## a-InGaZnO₄ obtained at a quenching rate of 270 K ps⁻¹, O atom (bonded to 4 Zn; 2.75 Å from the defect) at an O vacancy holding one H (charge +1; as H on metal; the missing O was bonded to 1 In, 1 Ga and 2 Zn; nearest metals Ga at 1.9 Å, Zn at 2.0 Å, In at 2.1 Å, Zn at 2.6 Å and Ga at 3.5 Å)
LAK on r2SCAN geometries results
remark: such values missed their lab check; a learned potential made the glass
quadrupole coupling C_Q of ¹⁷O: -2.50 MHz

## one added water molecule (whole or as two hydroxyls) in amorphous Ga-Zn oxide (Ga:Zn = 1:1), at a site beside a void where it rests at charge 0 as two hydroxyls, with O bonded to Ga at 2.01 Å, Zn at 2.10 Å, Ga at 2.14 Å, and O bonded to Ga at 2.01 Å, Zn at 2.04 Å
HISS results
remark: a learned potential made the glass; not checked against measurements, and a related check on crystals missed; one site in one model
energy as two hydroxyls less that as the whole molecule: -0.15 eV

## amorphous Si₃N₄ with surface densities of 4.3 NH₂ and 4.3 NH per nm², reaction [C5H7O2]* + WCl5 → Cl* + [C5H7O2]WCl4 at a full inhibitor layer of acetylacetone (enol) (bound by Hacac + NH2* → C5H7O2* + NH3; 3.4 per nm²), slab cell with a surface area of 1.16 nm²
rev-vdW-DF2//r2SCAN+rVV10 results
remark: not checked against measurements; a higher saddle may lie on the way; from a constrained structure, not a true saddle; its edge-sharing tetrahedra may be unusually reactive; one patch of a glass that a learned potential made; the slab has a lower form
transition-state energy (relative to the separated reactants): 2.53 eV
activation barrier (from the adsorbed state): 4.09 eV

## gas-phase reaction Al(CH3CH(CH2)CH3)2I → AlI + CH3CH(CH3)CH2CH2CH(CH3)CH3
RPBE//PBE0-D3(BJ) results
remark: not checked against measurements
reaction enthalpy at 298 K: 67.0 kJ/mol

## 3C-GaP, Cl on the P site
HSE results
distance from the Cl atom to its nearest neighbour, Ga (charge +2): 2.60 Å
displacement of the Cl atom from the lattice site (charge +2): 0.07 Å
distance from the Cl atom to its nearest neighbour, Ga (charge -2): 2.25 Å
displacement of the Cl atom from the lattice site (charge -2): 1.39 Å

## IF₅/hydroxylated α-Al₂O₃(0001), bridging OH density 15.3 nm⁻², molecular adsorbate, areal density 0.73 nm⁻²
rev-vdW-DF2//r2SCAN+rVV10 results
remark: not checked against measurements
adsorption energy (negative if bound): -1.34 eV

## bixbyite In₂O₃ in #206, Ge on the In site neighboring F at an interstitial site, charge +1, spin 1/2, on the In site with 6 O at a mean 2.18 Å, about C1 symmetry, nucleus: In with 6 O at 2.10 to 2.37 Å, 2.37 Å from the atom with the most spin
PBEsol on HSE06 geometries results
remark: a lower, rearranged state exists
quadrupole coupling eQVzz/h of ¹¹⁵In: -179 MHz
net spin on the atom (in its Voronoi cell): -0.003 electrons

## one Ru atom on a free-standing octahedral (1T) HfSe₂ monolayer missing one Se atom from the upper face and a nearest Se atom from the lower face
HSE06+rVV10 on r2SCAN+rVV10 geometries results
remark: the same calculation in r2SCAN+rVV10 missed its lab check; the empty opening is metastable
binding energy (at its deepest site, against the free atom, positive if bound): 6.38 eV
energy relative to the free atom (at the transition state for passing through): -4.86 eV
energy relative to an adatom on the pristine sheet (at its deepest site): -2.28 eV
energy relative to an adatom on the pristine sheet (at the transition state for passing through): -0.77 eV